compound  case  theory  remark  result
hydrogen interstitial defect in a-In-W-O, In/W = 14/1  156-atom sample no. 3, Fermi level at the conduction band minimum, against ½H2  HSE06 (relaxed in HSE06)  a learned potential made the glass; not checked against measurements  formation energy at the most stable site (charge +1) -1.52 eV; formation energy at the most stable site (charge -1, counting only the hydride at -1) 0.91 eV; formation energy at the most stable site (charge -1, as a hydroxyl beside two trapped electrons) 0.33 eV
amorphous 1:4:1 indium-gallium-zinc oxide  O atom (bonded to 2 In and 1 Ga; 3.60 Å from the defect) at interstitial H (charge -1; as a hydroxyl; nearest metals Ga at 2.4 Å, Ga at 2.5 Å, In at 2.5 Å, Ga at 3.3 Å and Ga at 3.5 Å)  r2SCAN  not checked against measurements; a learned potential made the glass; the structure isn't a minimum in HSE06; metals trap two of the electrons, and in HSE06 such forms are almost never as stable as charge +1; includes a lasting rearrangement of the glass; without the cell's charged background, about 0.2 eV higher per unit of positive charge; with the core hole its sign may differ  initial-state O 1s binding-energy shift (relative to its element's mean in the defect-free film) 0.01 eV; initial-state O 1s binding-energy shift (relative to the same atom without the defect) -0.12 eV